aqueous Ti–N bond cleavage by H$_{2}$O$_{2}$ (O–O bond intact) in the TiF$_{3}$-NH$_{2}$ cluster model of an oxidized titanium nitride surface, with 3 extra explicit water molecules and 1 M etchant, route where the new group first attaches to the metal; r²SCAN-D4/SMD//B3LYP-D4 (remark: this method missed its lab check; no saddle was found, so a constrained structure stands in for it; includes the metal's uptake of water; the metal may hold too few waters); Gibbs energy of the first transition state relative to the separated reactants (Ti-O forms, 25 °C): -79.3 kJ/mol
NH$_{2}$O⁻-induced Si–H bond rupture in Si(SiH$_{3}$)$_{2}$F-H (a molecular model of silicon) in aqueous media, associative pathway, 3 additional explicit waters, etchant concentration 1 mol/L; PBE0-D3(BJ)/SMD//B3LYP-D4 (remark: this method missed its lab check; no saddle was found, so a constrained structure stands in for it); Gibbs energy of the first transition state relative to the separated reactants (Si-O forms and H transfer, 25 °C): 28.1 kJ/mol